[r2SCAN on HSE06 geometries] BN in F4̄3m, H-H pair (Hᵢ–Hᵢ), defect charge +1, electron spin 1/2, point symmetry close to C_3v (remark: this charge is never the stable one): total net spin on boron atoms = 0.26 electrons, total net spin on hydrogen atoms = 0.34 electrons, total net spin on nitrogen atoms = 0.41 electrons